SmTaON2 (Pmn21)
functional: r2SCAN
energy above competing phases: 18 meV/atom